Simulation summary

According to WC, Hf₂NiCu (Amm2) ((010) plane strained biaxially by +0.8%) has a ⟨v_F⟩ of 2.147 10⁵ m/s, a strain energy of 1.587 meV atom⁻¹ and an average in-plane stress (tensile positive) of 1.675 GPa.
At the DFT (PBE) level, CrNbCN (R3m) ([112̄0]–[11̄00] shear strain: +4.5%) (remark: doubtful) shows a ⟨v_F⟩ of 3.732 10⁵ m/s and a spin polarization near the Fermi level of -15.60 %.
According to DFT (PBEsol), CuInO₂ (P6̄m2) has a ⟨v_F⟩ of 2.549 10⁵ m/s, a spin polarization near the Fermi level of -41.69 % and a largest single-site spin moment (m_max) of 0.174 μ_B.
According to r2SCAN meta-GGA, Mg₂TlGa (F4̄3m) (remark: doubtful) has a ⟨v_F⟩ of 10.36 10⁵ m/s.
At the DFT (PBE) level, AuGaSe₂ (P3m1) (remark: doubtful) shows a ⟨v_F⟩ of 3.227 10⁵ m/s.
At the DFT-LDA level, Au3In (P-6m2) (remark: doubtful) shows a ⟨v_F⟩ of 10.56 10⁵ m/s.
According to DFT (PBEsol), B2 IrAl (Pm-3m) has a ⟨v_F⟩ of 4.584 10⁵ m/s, a Hill-averaged shear modulus G_H of 100.4 GPa, a Hill-averaged Young's modulus of 265.5 GPa, an elastic stiffness constant C11 of 331.6 GPa, an elastic stiffness constant C12 of 208.6 GPa and an elastic stiffness constant C44 of 139.4 GPa.
At the r2SCAN meta-GGA level, MoC (P63/mmc) (remark: doubtful) shows a ⟨v_F⟩ of 3.658 10⁵ m/s.
At the DFT (PBEsol) level, TaNbP2 (P-6m2) (+1.5% biaxial strain in the (0001) plane) shows a ⟨v_F⟩ of 3.677 10⁵ m/s, a strain energy of 6.078 meV atom⁻¹ and an average in-plane stress (tensile positive) of 4.304 GPa.
At the r2SCAN meta-GGA level, CeO (Fm-3m) (-1.5% biaxial strain in the (111) plane) shows a ⟨v_F⟩ of 2.119 10⁵ m/s, a strain energy of 5.933 meV atom⁻¹ and an average in-plane stress (tensile positive) of -3.686 GPa.
According to DFT (PBE), TiTaRu₂ (P4/mmm) has a ⟨v_F⟩ of 3.157 10⁵ m/s.
At the DFT (PBEsol) level, NiAs-type MoN (P63/mmc) (remark: doubtful) shows a ⟨v_F⟩ of 3.675 10⁵ m/s.
According to r2SCAN meta-GGA, ordered AlAs₀.₅Sb₀.₅ (P4/mmm) (remark: doubtful) has a ⟨v_F⟩ of 6.109 10⁵ m/s.
According to LAK, YGa₃ (Pm3̄m) (remark: doubtful) has a ⟨v_F⟩ of 8.122 10⁵ m/s.
At the LDA (VWN) level, NbN (P6₃/mmc) (using the HfN cell parameters) (remark: doubtful) shows a ⟨v_F⟩ of 4.849 10⁵ m/s.
According to DFT (PBEsol), Sn₂GeC (P4̄m2) ((001) plane strained biaxially by -1%) has a ⟨v_F⟩ of 3.979 10⁵ m/s, a strain energy of 1.807 meV atom⁻¹ and an average in-plane stress (tensile positive) of -1.233 GPa.